{"formula": "ScCuGa2", "sg": "P4/mmm", "case": "Hf substituting for Sc, 1 in 8", "xc": "r2SCAN meta-GGA", "energy of substitution [eV]": 0.09}
{"formula": "ordered Zr₀.₅Ti₀.₅TaSi₄", "sg": "Pmm2, no. 25", "case": "Nb_Ta (site 2 of 2), 1 in 8", "xc": "HSE06 hybrid DFT", "remark": "doubtful: it includes the strain energy of another functional's geometry", "energy of substitution [eV]": -0.43}
{"formula": "intermetallic Sr₃Pt₇Au₂", "sg": "C2/m, no. 12", "case": "Cd_Au, 1 in 6", "xc": "r2SCAN+SOC", "remark": "doubtful: it includes the strain energy of another functional's geometry", "energy of substitution [eV]": -0.16}
{"formula": "intermetallic CaAl₄", "sg": "I4/mmm, no. 139", "case": "Cd_Ca, 1 in 9", "xc": "HSE06 hybrid DFT", "energy of substitution [eV]": 2.05}
{"formula": "monoclinic AlNbO4", "sg": "C2/m", "case": "Hf substituting for Al, 1 in 6", "xc": "GGA-PBEsol", "energy of substitution [eV]": 0.17}
{"formula": "TaSe2", "sg": "P-6m2", "case": "Ru substituting for Ta (site 1 of 3), 1 in 16", "xc": "MACE-MPA-0 (machine-learned potential)", "remark": "doubtful: it includes the strain energy of another functional's geometry", "energy of substitution [eV]": 1.54}
{"formula": "HfTe₅ (hafnium telluride)", "sg": "Cmcm, no. 63", "case": "Na_Hf, 1 in 6", "xc": "DFT-LDA", "remark": "doubtful: it includes the strain energy of another functional's geometry", "energy of substitution [eV]": 2.71}
{"formula": "In₄NPAs₂", "sg": "Pm, no. 6", "case": "Zn_In (site 1 of 4), 1 in 16", "xc": "DFT-LDA", "remark": "doubtful: it includes the strain energy of another functional's geometry", "energy of substitution [eV]": 0.21}
{"formula": "cubic InN", "case": "Cr_In, 1 in 16", "xc": "LAK", "remark": "doubtful: it includes the strain energy of another functional's geometry", "energy of substitution [eV]": 0.07}
{"formula": "ordered TaWS₀.₅Se₃.₅", "sg": "P3m1, no. 156", "case": "Sb_Se (site 3 of 7), 1 in 21", "xc": "HSE06+D3(BJ)", "remark": "doubtful: it includes the strain energy of another functional's geometry", "energy of substitution [eV]": 2.44}
{"formula": "Sc₆SbSe₅", "sg": "C2/m, no. 12", "case": "Te_Se (site 1 of 3), 1 in 20", "xc": "DFT-LDA", "remark": "doubtful: it includes the strain energy of another functional's geometry", "energy of substitution [eV]": 1.24}
{"formula": "Ca₂PtNiN (calcium platinum nickel nitride)", "sg": "P4/mmm, no. 123", "case": "Pd_Pt, 1 in 6", "xc": "GGA-PBEsol", "energy of substitution [eV]": 0.31}
{"formula": "L12 TaIr₃", "sg": "Pm3̄m, no. 221", "case": "Rh_Ir, 1 in 24", "xc": "HSE06 hybrid DFT", "remark": "doubtful: it includes the strain energy of another functional's geometry", "energy of substitution [eV]": 0.06}
{"formula": "Cu₄InSb (copper indium antimonide)", "sg": "F4̄3m, no. 216", "case": "Ge_Sb, 1 in 4", "xc": "SG4", "remark": "doubtful", "energy of substitution [eV]": -0.02}
{"formula": "Pd2Te2SeS", "case": "Cl substituting for Se in a sheet, 1 in 4", "xc": "HSE06+D3(BJ)", "remark": "doubtful: it includes the strain energy of another functional's geometry", "energy of substitution [eV]": 0.00}
{"formula": "Mo3Ni", "sg": "Pm-3n", "case": "Ta substituting for Mo, 1 in 24", "xc": "PET-MAD-S 1.6 (machine-learned potential)", "energy of substitution [eV]": -0.33}